Computed values

Ag2Cr3TaS8 (R-3m) was studied in r2SCAN meta-GGA, where its compression modulus equals 86 GPa.